First-principles data

Q: What does rev-vdW-DF2//r2SCAN+rVV10 give for the reaction Zr(Me2amd)* + H(Me2amd)(g) → Zr(Me2amd)2* + H* (on O) (Me2amd = N,N'-dimethylacetamidinate) at a top Zr atom (originally bonded to 6 O) on bare m-ZrO$_2$($\bar{1}$11) surface (1.33 nm² cell) (remark: not checked against measurements; a state may be metastable)?
A: The reaction energy of the ligand's uptake is -0.69 eV.

Task: estimate the HSE06-D3(BJ)//r2SCAN+rVV10 result for the reaction Cu(C2H5)* + Cl* + C2H6(g) → Cu(C2H5)2* + HCl(g) at a top Cu atom (originally bonded to 4 Cl) on CuCl$_2$(001) (1.67 nm² cell) (remark: not checked against measurements; a lower magnetic state may exist; a state may be metastable; an electron also moves, which the equation doesn't show; its electronic state is in doubt).
Answer: reaction energy of the ligand's uptake 1.70 eV

Task: estimate the r2SCAN+rVV10 result for the reaction La* + PMe3(g) → La(PMe3)* at a top La atom (originally bonded to 8 Cl) on LaCl3(10-10) (1.96 nm² cell) (remark: not checked against measurements).
Answer: reaction energy of the ligand's uptake -1.30 eV

Task: estimate the r2SCAN+rVV10 result for the reaction Ga(C2H5)* + F* + C2H6(g) → Ga(C2H5)2* + HF(g) at a top Ga atom (originally bonded to 3 F and 2 O) on fluorinated β-Ga$_2$O$_3$(010) with 11.6 F/nm² (1.37 nm² cell) (remark: not checked against measurements; a state may be metastable; the surface is metastable, as it has a lower form).
Answer: reaction energy of the ligand's uptake 2.21 eV

Task: estimate the rev-vdW-DF2//r2SCAN+rVV10 result for the reaction Hf(CF3COO)3* + CF3COOH(g) → Hf(CF3COO)4* + H* (on O) at a top Hf atom (originally bonded to 5 O) on amorphous HfO$_2$ with an unpassivated surface (1.19 nm² cell) (remark: not checked against measurements; a state may be metastable; crowded by its periodic images; one patch of a glass that a learned potential made).
Answer: reaction energy of the ligand's uptake -1.07 eV

Q: What does r2SCAN+rVV10 give for the reaction YH* + F* + SiH4(g) → YH2* + SiH3F(g) at a top Y atom (originally bonded to 8 F) on YF3(010) (1.66 nm² cell) (remark: not checked against measurements)?
A: The reaction energy of the ligand's uptake is 1.30 eV.

Task: estimate the r2SCAN+rVV10 result for the reaction Co* + DME(g) → Co(DME)* (DME = 1,2-dimethoxyethane) at a top Co atom (originally bonded to 5 Cl) on CoCl2(10-14) (1.49 nm² cell) (remark: not checked against measurements).
Answer: reaction energy of the ligand's uptake -1.08 eV

Q: What does HSE06-D3(BJ)//r2SCAN+rVV10 give for the reaction Hf(CH3COO)* + F* + CH3COOH(g) → Hf(CH3COO)2* + HF(g) at a top Hf atom (originally bonded to 6 F) on HfF4(100) (1.52 nm² cell) (remark: not checked against measurements)?
A: The reaction energy of the ligand's uptake is -0.49 eV.

Task: estimate the HSE06-D3(BJ)//r2SCAN+rVV10 result for the reaction Zr(CH3)2* + F* + CH4(g) → Zr(CH3)3* + HF(g) at a top Zr atom (originally bonded to 6 F) on β-ZrF$_4$($\bar{1}$11) slab (1.80 nm² cell) (remark: not checked against measurements).
Answer: reaction energy of the ligand's uptake 2.64 eV

Task: estimate the rev-vdW-DF2//r2SCAN+rVV10 result for the reaction InI* + F* + SiI4(g) → InI2* + SiFI3(g) at a top In atom (originally bonded to 6 F) on InF$_3$(01$\bar{1}$2) (1.17 nm² cell) (remark: not checked against measurements; a state may be metastable).
Answer: reaction energy of the ligand's uptake -0.58 eV

Task: estimate the HSE06-D3(BJ)//r2SCAN+rVV10 result for the reaction Mn(py)* + pyridine(g) → Mn(py)2* (py = pyridine) at a top Mn atom (originally bonded to 5 Cl) on MnCl$_2$(10$\bar{1}$4) (1.58 nm² cell) (remark: not checked against measurements; a state may be metastable).
Answer: reaction energy of the ligand's uptake -0.50 eV

Task: estimate the rev-vdW-DF2//r2SCAN+rVV10 result for the reaction AlH* + F* + SiH4(g) → AlH2* + SiH3F(g) at the added Al atom (originally bonded to 5 F) on α-AlF$_3$(01$\bar{1}$2) with one extra AlF$_3$ formula unit (1.92 nm² cell) (remark: not checked against measurements; a state may be metastable).
Answer: reaction energy of the ligand's uptake 1.03 eV